Computed values

Ba$_{2}$GeO$_{4}$ [I4/mmm, #139] (-1% uniaxial deformation along [001]) was studied in MACE-MPA-0 (machine-learned potential), where its energy relative to the unstrained cell equals 0.636 meV/atom and its uniaxial stress, positive in tension equals -1.340 GPa. AlGa$_{3}$PAs$_{3}$ [Pmm2, #25] (+3% biaxial strain parallel to (001)) was studied in PBEsol, where its energy relative to the unstrained cell equals 13.70 meV/atom and its mean in-plane stress, positive in tension equals 3.200 GPa. WN$_{2}$ [Fd-3m, #227] (+2.4% biaxial strain parallel to (001)) was studied in LDA, where its energy relative to the unstrained cell equals 9.059 meV/atom and its mean in-plane stress, positive in tension equals 2.560 GPa. BaSiN$_{2}$ [I-42d, #122] (+0.8% biaxial strain parallel to (110)) was studied in SOGGA11, where its energy relative to the unstrained cell equals 0.654 meV/atom and its mean in-plane stress, positive in tension equals 1.083 GPa. Within rev-vdW-DF2, SnPbSeTe [Amm2, #38] (+2% biaxial strain in (010), no Poisson relaxation) is found to have an energy relative to the unstrained cell of 4.632 meV/atom and a mean in-plane stress, positive in tension of 1.268 GPa. Within MACE-MPA-0 (machine-learned potential), AlNiCrTi [F-43m, #216] (ε = +2.4% along [001], all other strain components zero) is found to have an energy relative to the unstrained cell of 4.658 meV/atom and a uniaxial stress, positive in tension of 4.365 GPa. Within LDA, w-InN (under +3% shear between [1-100] and [0001]) is found to have an energy relative to the unstrained cell of 2.073 meV/atom and a shear stress of 1.482 GPa. Within LDA, InS [Pnnm, #58] (-4.5% biaxial strain parallel to (010)) (remark: doubtful: it relaxed to a cell whose proportions differ from the given one's by over 8%) is found to have an energy relative to the unstrained cell of 18.68 meV/atom and a mean in-plane stress, positive in tension of -2.930 GPa. Hf2ZrCN2 [P3m1] (+3% uniaxial strain along [11-20], other dimensions held) was studied in SevenNet-l3i5 (machine-learned potential), where its energy relative to the unstrained cell equals 13.91 meV/atom and its uniaxial stress, positive in tension equals 11.82 GPa. Within PET-OMat-S (machine-learned potential), Hf2ZrIr6Pt3 [C2/m] (+1.5% biaxial strain in the (001) plane) is found to have an energy relative to the unstrained cell of 11.75 meV/atom and a mean in-plane stress, positive in tension of 7.692 GPa. Within PBEsol, α-cristobalite GeO2 [P41212] (+3% biaxial strain in the (110) plane) is found to have an energy relative to the unstrained cell of 3.412 meV/atom and a mean in-plane stress, positive in tension of 1.209 GPa. Within PET-MAD-S 1.6 (machine-learned potential), PtSrGe$_{3}$ [I4mm, #107] (ε = +3.6% along [001], all other strain components zero) is found to have an energy relative to the unstrained cell of 10.22 meV/atom and a uniaxial stress, positive in tension of 4.303 GPa. Within r²SCAN, α-Li$_{2}$O (+2.4% biaxial strain in (110), no Poisson relaxation) is found to have an energy relative to the unstrained cell of 5.996 meV/atom and a mean in-plane stress, positive in tension of 4.754 GPa. Sn2Ge2STe3 [R3m] (+1.5% biaxial strain in the (0001) plane) was studied in PET-OMat-S (machine-learned potential), where its energy relative to the unstrained cell equals 2.319 meV/atom and its mean in-plane stress, positive in tension equals 0.846 GPa. B20 RuGe [P213] (+2% uniaxial strain along [111]) was studied in PBEsol, where its energy relative to the unstrained cell equals 5.046 meV/atom and its uniaxial stress, positive in tension equals 5.715 GPa. Within PBEsol, AlSiP [R3m, #160] (+1.5% biaxial strain parallel to (11-20)) is found to have an energy relative to the unstrained cell of 5.180 meV/atom and a mean in-plane stress, positive in tension of 2.695 GPa. Pd$_{7}$Ti [I4/mmm, #139] (+1.2% biaxial strain parallel to (100)) was studied in EAM (force field), where its energy relative to the unstrained cell equals 1.379 meV/atom and its mean in-plane stress, positive in tension equals 1.140 GPa. Within r2SCAN+D3(BJ)-ATM, In3AlP3As [Amm2] (+1.2% biaxial strain in the (010) plane) is found to have an energy relative to the unstrained cell of 3.142 meV/atom and a mean in-plane stress, positive in tension of 1.681 GPa. Within SevenNet-0+D3(BJ) (machine-learned potential), rhombohedral NbKO$_{3}$ [R3m, #160] (+2% biaxial strain parallel to (0001)) is found to have an energy relative to the unstrained cell of 8.275 meV/atom and a mean in-plane stress, positive in tension of 4.825 GPa. Ga$_{4}$InAs$_{2}$Sb$_{3}$ [R3m, #160] (-0.75% uniaxial deformation along [0001]) was studied in PET-OMat-S (machine-learned potential), where its energy relative to the unstrained cell equals 0.458 meV/atom and its uniaxial stress, positive in tension equals -0.676 GPa. ordered InSe$_{0.75}$S$_{0.25}$ [R3m, #160] (+0.5% uniaxial deformation along [11-20]) was studied in MACE-MPA-0+D3(BJ) (machine-learned potential), where its energy relative to the unstrained cell equals 0.126 meV/atom and its uniaxial stress, positive in tension equals 0.277 GPa. Mg2Cd3Se5 [I-4m2] (+1% biaxial strain in the (001) plane) was studied in r²SCAN, where its energy relative to the unstrained cell equals 0.750 meV/atom and its mean in-plane stress, positive in tension equals 0.425 GPa. Within r²SCAN, MgSe [P42/mnm] (-0.8% biaxial strain in the (100) plane) is found to have an energy relative to the unstrained cell of 0.281 meV/atom and a mean in-plane stress, positive in tension of -0.204 GPa. TaLaBa$_{2}$O$_{6}$ [R-3, #148] (+0.8% uniaxial deformation along [1-100]) was studied in HSE06 (remark: doubtful: a reported test of magnetic order or of stability may not show what is said of it), where its energy relative to the unstrained cell equals -0.419 meV/atom.